DFT results

Cd5Hg2Se7 (P1), neutral Hg_Cd (site 3 of 5), 28-atom supercell by SCAN0 => calculated widest gap near the Fermi level 1.519 eV, calculated gap between filled and empty levels 1.519 eV